Within r²SCAN, a missing oxygen atom paired with silicon on the hafnium site in o-HfO2 (space group Pca21) (charge +2, at a 3-fold site of O, C1 symmetry, atom: the defect's Si, with 4 O as neighbours) (remark: the structure may be metastable in r2SCAN) is found to have a single-atom (Einstein) wavenumber (stiffest axis, with all other atoms held) of 603 cm-1, a single-atom (Einstein) wavenumber (middle axis, with all other atoms held) of 580 cm-1 and a single-atom (Einstein) wavenumber (softest axis, with all other atoms held) of 528 cm-1. Within PBEsol at r2SCAN's lattice, magnesium on the hafnium site in ordered Hf0.5Zr0.5O2 (space group Pc) (polar orthorhombic phase, Hf and Zr in alternate (001) planes, charge -2, C1 symmetry, atom: the defect's Mg, with 7 O as neighbours) is found to have a single-atom (Einstein) wavenumber (stiffest axis, with all other atoms held) of 303 cm-1. S on Si's site next to Te on Si's site in diamond cubic Si (space group Fd-3m) (charge +2, C3v symmetry, atom: the defect's S, with 3 Si as neighbours) was studied in PBEsol at r2SCAN's lattice, where its single-atom (Einstein) wavenumber (stiffest axis, with all other atoms held, 64-site cell, one k-point) equals 306 cm-1. Within PBEsol at r2SCAN's lattice, B on Si's site next to N on C's site in 3C-SiC (space group F-43m) (3C polytype, charge 0, C3v symmetry, atom: the defect's B, with 3 C as neighbours) is found to have a single-atom (Einstein) wavenumber (stiffest axis, with all other atoms held) of 729 cm-1.